Re2Ga3 (space group I4/mmm), (001) surface
functional: r2SCAN+rVV10
γ_surf: 1.33 J/m2

Ni21Ga2B6 (space group Fm-3m, #225)
functional: r²SCAN
volume per atom: 9.6 A^3/atom

GdMgAlO4 (space group P21/c, #14)
functional: r²SCAN
mass per unit volume: 6.27 g/cm3
energy above the convex hull of competing phases: 136 meV per atom
atomisation energy per atom: 6.23 eV/atom

Cu3Ta7O19 (space group P63/m), no spin
functional: r²SCAN
volume per atom: 11.7 A^3/atom

ordered TiGe0.5Si0.5 (space group Pmn21, #31)
functional: r²SCAN
magnetization M: 0.00 μ_B/atom

K3Al11O18 (space group C2, #5)
functional: r2SCAN+rVV10
magnetization M: 0.00 μ_B/atom

MnFeSi2 (space group P21), (110) surface
functional: r²SCAN
γ_surf: 1.84 J/m2

Hf4TlInPbB2N (space group R3m)
functional: r²SCAN
volume per atom: 17.2 A^3/atom

ilmenite-type TiSnO3 (space group R-3, #148)
functional: r2SCAN+U+rVV10
shear modulus of elasticity: 30 GPa
modulus of elasticity: 73 GPa

Cu2SiSe3 (space group P1, #1)
functional: HSE06
heat of formation: -0.42 eV/atom

NiHfW3O12 (space group Pna21, #33)
functional: HSE06
calculated energy gap: 5.15 eV

PtSbPo (100) surface (space group P213, #198), slab: large
functional: BEEF-vdW, on RPBE's structures
ΔE_ads of H* (DFT, BEEF-vdW): -0.02 eV
BEEF-vdW-computed energy of adsorption for CO: -0.52 eV
ΔΔE_ads(H − CO) from DFT with BEEF-vdW: 0.50 eV

CaRu2O6 (space group P-31m), neutral O vacancy
functional: r²SCAN
change in total supercell magnetisation on introducing a vacancy: 0.00 μ_B

CaGe38TcTe8Se32 (space group P1, #1)
functional: r²SCAN
mass per unit volume: 5.25 g/cm3
energy above the convex hull of competing phases: 105 meV per atom
atomisation energy per atom: 3.35 eV/atom

Rb2SrB3CN2 (space group C2)
functional: PBEsol
mass per unit volume: 2.37 g/cm3
energy above the convex hull of competing phases: 74 meV per atom
DOS at the Fermi level: 0.25 per eV per atom

ScTi3Ni3Pt9 (space group C2/m, #12)
functional: r²SCAN
largest site-resolved magnetic moment: 0.28 μ_B
magnetisation μ_0M: 0.03 T
modulus of the electron spin polarization P(E_F): 58 %
energy of the lowest non-ferromagnetic order relative to the ferromagnetic state: 6 meV per magnetic atom